Computed values

1. H_i in the interfacial region of GeO₂ on Ge(001), 7.7 Å into Ge, measured from interface 2, 2 Ge bonds (q = +1), 1 Ge bonds (q = -1): HSE06 (remark: one site in one model; a metastable level; its depth differs with its charge; this method missed its lab check) transition level above valence band of Ge (0/-1) 0.22 eV, transition level below conduction band of Ge (0/-1) 0.45 eV, transition level above valence band of amorphous GeO2 (0/-1) 3.41 eV, transition level below conduction band of amorphous GeO2 (0/-1) 1.77 eV
2. interstitial O near the interface of HfO2 on Ge(001), 5.9 Å into the amorphous HfO2 from interface 1, the upper (001) face of Ge against HfO2, bonded to 3 Hf + 1 O at charge 0, bonded to 3 Hf at charge -2: TASK (remark: one site in one model; a metastable level in HSE06; the same calculation in HSE06 missed its lab check) transition level above valence band of Ge (0/-1) 0.17 eV